Simulation summary

crystal  symmetry  method  result  experimental value
β-CsCoO2  -  r2SCAN+U  density ρ 4.81 g/cm^3; decomposition energy (negative if stable) -32 meV atom⁻¹  -
KAuBr3  I4/mmm  r2SCAN+rVV10  density ρ 4.96 g/cm^3; decomposition energy (negative if stable) 35 meV atom⁻¹; cohesive energy of the solid 2.74 eV per atom  -
Na2Ba2SnO5  P-4m2, no. 115  r2SCAN meta-GGA  density ρ 5.34 g/cm^3; cohesive energy of the solid 4.50 eV per atom  -
ZrFe6Sn6  P6/mmm, no. 191  DFT (PBE)  density ρ 8.49 g/cm^3; cohesive energy of the solid 4.28 eV per atom; electronic density of states at the Fermi level N(EF) 0.39 per eV per atom  -
Ag2FeO3  C2  r2SCAN meta-GGA  density ρ 6.93 g/cm^3; decomposition energy (negative if stable) 42 meV atom⁻¹; cohesive energy of the solid 3.91 eV per atom  -
RbFeBr2F  I4/mmm, no. 139  r2SCAN meta-GGA  density ρ 2.91 g/cm^3; cohesive energy of the solid 3.48 eV per atom  -
Ti9N  C2/m, no. 12  r2SCAN meta-GGA  density ρ 4.62 g/cm^3; decomposition energy (negative if stable) 36 meV atom⁻¹; cohesive energy of the solid 5.10 eV per atom; electronic density of states at the Fermi level N(EF) 0.79 per eV per atom  -
RuVO5  C2/c  r2SCAN+U  density ρ 4.15 g/cm^3; decomposition energy (negative if stable) 27 meV atom⁻¹  -
KFeO2  Pna21, no. 33  r2SCAN+U+rVV10  density ρ 3.35 g/cm^3  -
Mn2Os  Pnma, no. 62  r2SCAN meta-GGA  density ρ 12.18 g/cm^3; cohesive energy of the solid 4.90 eV per atom; electronic density of states at the Fermi level N(EF) 0.87 per eV per atom  -
MnCr2O6  C2/m  r2SCAN meta-GGA  density ρ 4.76 g/cm^3; cohesive energy of the solid 5.09 eV per atom  -
CaIr2P2  P3221, no. 154  r2SCAN meta-GGA  density ρ 9.07 g/cm^3; cohesive energy of the solid 5.64 eV per atom  -
LuTaO4  P4/nbm, no. 125  DFT (PBE)  density ρ 10.44 g/cm^3; decomposition energy (negative if stable) 241 meV atom⁻¹; cohesive energy of the solid 7.11 eV per atom  LuTaO4 (phase not stated): density 9.75 g/cm³
Bi3Te3BrCl2  P31m  r2SCAN+rVV10  density ρ 6.33 g/cm^3; decomposition energy (negative if stable) 2 meV atom⁻¹; cohesive energy of the solid 2.80 eV per atom  -
PbSnS2  Cm, no. 8  r2SCAN+rVV10  density ρ 6.42 g/cm^3; decomposition energy (negative if stable) 9 meV atom⁻¹; cohesive energy of the solid 3.77 eV per atom  PbSnS2 (teallite, Pnma): density 6.36 g/cm³ (measured on mineral)
MnSbO2(OH)  Cc, no. 9  r2SCAN+U  density ρ 4.84 g/cm^3; decomposition energy (negative if stable) 52 meV atom⁻¹  -